With r²SCAN, we obtain for the 11 O atoms (those within 4 Å of the defect) at interstitial H (charge -1; as H on metal; nearest metals Zn at 1.6 Å, Zn at 1.7 Å, Zn at 3.1 Å, Zn at 3.5 Å and Ga at 3.5 Å) in non-crystalline Ga-Zn oxide of metal composition Ga:Zn = 1:5 (remark: not checked against measurements; a learned potential made the glass; usually not the lowest form at this charge; includes a lasting rearrangement of the glass; without the cell's charged background, about 0.2 eV higher per unit of positive charge) an average initial-state O 1s BE shift vs. the same atoms in the defect-free cell of -0.06 eV. Calculations on the 13 non-hydroxyl O atoms (those within 4 Å of the defect) at interstitial H (charge +1; as a hydroxyl; nearest metals Ga at 2.5 Å, In at 2.7 Å, Zn at 2.8 Å, Ga at 3.1 Å and In at 3.1 Å) in amorphous InGaZnO_x (In/Ga/Zn molar ratio 3/2/1) with r²SCAN (remark: not checked against measurements; a learned potential made the glass; includes a lasting rearrangement of the glass; without the cell's charged background, about 0.2 eV higher per unit of positive charge) yield an average initial-state O 1s BE shift vs. the same atoms in the defect-free cell of 0.19 eV.